Simulation summary

## Al(Me-amd)(C$_2$H$_5$) on the Al/Ni-terminated NiAl(110) surface, Me-amd: N,N'-dimethylacetamidinate
rev-vdW-DF2 results
shortest bond from adsorbate Al to surface Ni: 2.34 Å
shortest bond from adsorbate Al to surface Al: 2.97 Å
shortest bond from adsorbate N to surface Al: 2.23 Å
longest Al-C bond length within the adsorbate: 2.45 Å
longest C-C bond length within the adsorbate: 1.53 Å
longest Al-N bond length within the adsorbate: 2.03 Å